We ran r²SCAN on cleavage along a (001) plane doped with V at Mo sites in MoSi2 in I4/mmm, #139 (C11b structure, 2.44 V per nm² or 1 per 4 primitive cells of the plane, neutral cell, cut between atomic planes 1.33 Å apart, with Si outermost on both sides) (remark: not checked against measurements) and found that its change in the relaxed work of separation per V atom (its segregation energy from the crystal to the new surface, negative if it embrittles) is -0.21 eV, its relative change in the relaxed work of separation (from the pure crystal's) is -1.7 % and its relaxed work of separation (both faces together) is 4.84 J/m².